DFT results

Crystal	Space group	System	Method	Remark	Result
Cs2NaScH6	Fm-3m	neutral Na-on-Sc antisite, 40-atom cell	DFT-r2SCAN	-	net spin magnetization integrated over the cell 2 μB; largest on-site spin moment 0.266 μB
Sc5Au4In	P4/mmm	(101) surface plane, 9.9 Å thick	DFT-r2SCAN	-	N(E) within ~0.2 eV of E_F 0.804 states/eV per atom
Cd3O2S	Cc	(010) surface plane, 11.3 Å thick	DFT-PBEsol	-	E_vac − E_VBM 6.06 eV
Ti3Mo2Zn	P4/mmm	(101) surface, 9.0 Å film	DFT-HSE06	doubtful: it includes the strain energy of another functional's geometry	γ_surf 2.34 J/m²
Fe4RhPd4	I4/mmm	-	PBEsol+DMFT	-	maximum long-time d-shell magnetic moment in the paramagnetic phase 2.770 μB; maximum equal-time d-shell moment 2.928 μB
V2Ru	P-3m1	(10-11) surface, 10.7 Å film	HSE12s	doubtful: it includes the strain energy of another functional's geometry	γ_surf 3.22 J/m²
Zr2Si	I4/mmm	-	SG4	-	N(E) within ~0.2 eV of E_F 0.590 states/eV per atom
CsCuCdS2	Cmme	-	r2SCAN+rVV10	-	calculated energy band gap 2.42 eV
Sc2MnFeCGe2	Cm	(010) surface, 7.3 Å film	DFT (LDA)	doubtful: it includes the strain energy of another functional's geometry	γ_surf 2.47 J/m²
GaPSe4	P-42c	As substitutional on Se, 1 out of 32	DFT-r2SCAN	-	net spin magnetization integrated over the cell 1 μB; largest on-site spin moment 0.162 μB
ordered Hf0.4Zr0.6N	I4/mmm	(110) surface plane, 9.1 Å thick	r2SCAN+SOC	-	electron work function 1.96 eV
Cu2PSe4	I-42m	(101) surface, 9.7 Å film	DFT-r2SCAN	-	electron work function 5.52 eV
MgYGe	I4/mmm	(001) surface plane, 22.7 Å thick	DFT-PBEsol	-	electron work function 3.01 eV
Mn2Rh3Si	Cmmm	(010) surface plane, 18.9 Å thick	DFT-PBEsol	-	calculated energy band gap 0.00 eV
LaZnSi	I-4m2	(100) surface, 8.5 Å film	DFT-r2SCAN	-	N(E) within ~0.2 eV of E_F 0.602 states/eV per atom
ordered PbSe0.5Te0.5	C2/m	(010) surface plane, 17.8 Å thick	DFT-HSE06	-	mean distance to the closest neighbouring atom 2.946 angstrom; slab thickness between the outermost nuclei 16.35 angstrom; minimum distance between any two atoms 2.865 angstrom